formula	system	theory	remark	result
Si(001)-(2×1):H surface, apart from the reacting sites	reaction SiH2Cl* + H* → SiH2* + HCl(g) (elimination from an adsorbed fragment; the group's Cl leaves with the other site's H) at the two atoms of one dimer (Ge-SiH2Cl and Ge-H), periodic surface cell, 2.36 nm²	transition-state theory on rev-vdW-DF2//r2SCAN+rVV10	not checked against measurements; a lower path may exist	base-10 logarithm of the rate constant (s⁻¹) at 400 °C, with the start of the path as the reference state -5.3; base-10 logarithm of the rate constant (s⁻¹) at 600 °C, with the start of the path as the reference state -0.9; base-10 logarithm of the rate constant (s⁻¹) at 800 °C, with the start of the path as the reference state 1.8; base-10 logarithm of the rate constant (s⁻¹) at 1000 °C, with the start of the path as the reference state 3.7
otherwise H-terminated Si(001)-2×1 with −3.0% in-plane strain	reaction Cl* + H* → HCl(g) (recombinative desorption; both atoms leave one Si atom) with both atoms from the first of two neighbouring top atoms that aren't dimerised (SiH-Cl and SiH-H), periodic surface cell, 2.22 nm²	transition-state theory on r2SCAN+rVV10	this method missed its lab check on barriers	common logarithm of the reaction rate constant over the barrier (s⁻¹) at T = 400 °C -4.8; common logarithm of the reaction rate constant over the barrier (s⁻¹) at T = 600 °C -0.5; common logarithm of the reaction rate constant over the barrier (s⁻¹) at T = 800 °C 2.2; common logarithm of the reaction rate constant over the barrier (s⁻¹) at T = 1000 °C 4.1
amorphous SiO2 with 4.1 OH per nm²	etch step (*O)3Si(OH) + HF(g) + HF(g) → (*O)2SiF(OH) + *OH + HF(g) (HF breaking the Si-O back bond, with a second HF as the proton's relay), at a site where one Si atom starts bonded to O at 1.60, O at 1.63, O at 1.64, O at 1.64 Å, 1.45 nm² cell	transition-state theory on ωB97M-V//r2SCAN+rVV10	r2SCAN+rVV10 missed its lab check on barriers; one patch of a glass that a learned potential made; one site of one small amorphous model; the surface is metastable, as it has a lower form	log10 of the first-order rate constant in s⁻¹ for reaction of the adsorbed reactant at 25 °C -5.5; log10 of the first-order rate constant in s⁻¹ for reaction of the adsorbed reactant at 250 °C 2.0; log10 of the first-order rate constant in s⁻¹ for reaction of the adsorbed reactant at 600 °C 5.9